First-principles data

## B3 AlSb, neutral Al monovacancy, supercell size: 32 atoms
PW91 results
remark: doubtful
cell spin magnetic moment: 0.003 μB
maximum site-projected spin moment: 0.000 μB